Pd4Pt2Sn (space group C2/m) was studied in r²SCAN, where its DOS(EF) (with SOC) equals 0.59 per eV per atom.
U2Pt2In (space group P4/mbm) was studied in r²SCAN, where its DOS(EF) (with SOC) equals 1.09 per eV per atom.
Within r²SCAN, Sc2AgAu (space group Fm-3m) is found to have a DOS(EF) (with SOC) of 0.62 per eV per atom.
TaRh2Zn (space group I4/mmm) was studied in r²SCAN, where its DOS(EF) (with SOC) equals 0.67 per eV per atom and its spin-orbit-corrected cohesive energy E_coh equals 5.48 eV atom⁻¹.
SrPdTl2 (space group Cmcm) was studied in r²SCAN, where its DOS(EF) (with SOC) equals 0.47 per eV per atom.
Within r²SCAN, ScAu8 (space group I4/mmm) is found to have a DOS(EF) (with SOC) of 0.41 per eV per atom.
NbVIrPt (space group Pmmm) was studied in r²SCAN, where its DOS(EF) (with SOC) equals 0.58 per eV per atom and its spin-orbit-corrected cohesive energy E_coh equals 6.26 eV atom⁻¹.
Within r²SCAN, Hf4PdZn3 (space group P4/mmm) is found to have a DOS(EF) (with SOC) of 0.53 per eV per atom.